Simulation summary

Crystal; Case; Functional; Remark; Result
OH-terminated α-cristobalite SiO₂(101) with 4.9 OH nm⁻² as single silanols; "reaction O-Si(OEt)3* + H2O2 → O-Si(OEt)2(OOH)* + EtOH (co-reactant's ligand exchange; following O-H* + Si(OEt)4 → O-Si(OEt)3* + EtOH; the grafted Si is bonded to one O of the surface), slab area 1.63 nm² per cell"; HSE06-D3(BJ)//r²SCAN+rVV10 with a ωB97M-V cluster correction; "r2SCAN+rVV10 missed its lab check on barriers; a lower path may exist"; "activation energy, greatest rise from a minimum to a saddle point 1.26 eV; transition state energy E_TS referenced to the non-interacting reactants 0.62 eV; E_b,rev (largest rise from a minimum to a transition state) 0.98 eV; overall energy barrier including desorption (largest rise from any state to a subsequent one) 1.26 eV"
Ge(111), with one H on each top Ge atom; etch step (*Ge)GeH2F + H(g) → *Ge• + GeH3F(g) (H• breaking the last Ge-Ge back bond), 1.25 nm² cell; HSE06-D3(BJ)//r²SCAN+rVV10 with a CCSD(T) cluster correction; "this method missed its lab check on barriers; semilocal DFT tends to lower or remove radicals' barriers"; "activation energy from the adsorbed state 0.30 eV; apparent activation barrier relative to the separated reactants 0.30 eV; barrier for the reverse step, starting from the adsorbed products 1.47 eV; overall barrier including desorption (largest rise from any state to a later one) 0.30 eV"